First-principles data

crystal; symmetry; functional; result
Fe5Pt; P4/mmm, tetragonal; DFT (r2SCAN); "number of 3d electrons per iron atom in filled states 6.7; occupied Fe 3d band center relative to the Fermi level -2.77 eV; number of 5d electrons per platinum atom in filled states 9.0; occupied Pt 5d band center relative to the Fermi level -4.34 eV"
Al12Mg16V; R3m, rhombohedral; DFT (r2SCAN); net magnetization 0.00 μ_B/atom